Calculated properties

* hexagonal AuAg (P-6m2): rev-vdW-DF2 near-Fermi-level density of states (DOS, window half-width ≈ 0.2 eV) 0.244 states/eV per atom, average v_F 11.96 10⁵ m/s